Computed values

## CdSnPbSe3 (P21/m)
DFT-PBEsol results
direction-averaged hole mass m_h (harmonic mean): 0.414 m₀

## Lu2Ba2O5 (P4/mmm)
WC results
remark: doubtful
direction-averaged hole mass m_h (harmonic mean): 1.274 m₀

## InAlPAs (P3m1), -3% uniaxial strain along [1-100]
MGGAC results
direction-averaged hole mass m_h (harmonic mean): 0.323 m₀

## C4H4FN3O (P21/c), at 6 GPa
DFT (LDA) results
direction-averaged hole mass m_h (harmonic mean): 3.784 m₀

## aluminium sulphide (I41md)
DFT-PBEsol results
direction-averaged hole mass m_h (harmonic mean): 0.761 m₀
modulus of rigidity (Hill average): 19.29 GPa
Hill Young's modulus E_H: 47.91 GPa
elastic stiffness constant C11: 78.63 GPa
elastic stiffness constant C12: 11.16 GPa

## ordered Cd0.25Mg0.75Se0.5Te0.5 (R3m)
r²SCAN+rVV10 results
direction-averaged hole mass m_h (harmonic mean): 0.493 m₀

## CdBaAsF (P4/nmm), ε_[001] = +1.5%, uniaxial
MN15-L results
direction-averaged hole mass m_h (harmonic mean): 0.423 m₀

## LiInC (P63/mmc)
DFT-r2SCAN results
direction-averaged hole mass m_h (harmonic mean): 0.097 m₀